Simulation summary

HSE06 predicts that a Mn_{i} center in 3C-SiC (q = +2, 5 unpaired spins) has a d(Mn–C) for the 4 closest C atoms of 1.95 Å, a spring constant along the Mn–C axis for each of the 4 nearest C atoms of 13.1 eV/Å², a d(Mn–Si) for the 6 closest Si atoms of 2.34 Å and a spring constant along the Mn–Si axis for each of the 6 nearest Si atoms of 8.3 eV/Å².